Simulation summary

- CrMo2TaN4 (#156): MACE-MPA-0 (machine-learned potential) volume 10.0 Å³ per atom
- ordered YSc0.5Ga0.5N2 (#160): DFT (LDA) volume 12.0 Å³ per atom